Computed values

monoclinic C4Te6 [P2_1/c, No. 14], at 4 GPa | rVV10 | cell parameter a: 6.218 Å | lattice constant b: 7.285 Å | lattice constant c: 10.95 Å | volumetric mass density: 5.726 g/cm^3 | average nearest-neighbor distance: 1.925 Å | d_min(Te–first shell): 2.056 Å
SrCaMg2Zn2Ge4 [C222], +2% uniaxial strain along [001] | DFT-r2SCAN | cell parameter a: 6.113 Å | lattice constant b: 11.07 Å | lattice constant c: 6.285 Å | volumetric mass density: 4.665 g/cm^3 | average nearest-neighbor distance: 2.736 Å | d_min(Ca–first shell): 3.308 Å